r²SCAN run on Cu1 Ga3 Sc2 (P3m1, No. 156), using the Sc₂AuGa₃ cell parameters finished: ab-plane electron-phonon resistivity at 300 K = 19.54 μΩ cm, c-axis ρ_e-ph at 300 K = 60.75 μΩ cm, λ_ep = 0.112, electron mean free path at 300 K = 18.25 nm
r²SCAN run on N1 Pd1 Sc1 Ti2 (I4/mcm, No. 140) (remark: doubtful) finished: ab-plane electron-phonon resistivity at 300 K = 69.70 μΩ cm, c-axis ρ_e-ph at 300 K = 55.20 μΩ cm, λ_ep = 0.225, electron mean free path at 300 K = 5.679 nm